Simulation summary

Within HSE06, HfZnN2 [No. 156] (pressurized to 5 GPa) is found to have a calculated band gap of 3.41 eV. Within r2SCAN, ordered Hg0.2Zn0.8Te [No. 160] (uniaxially strained by +3% along [1-100]) is found to have a calculated band gap of 0.76 eV.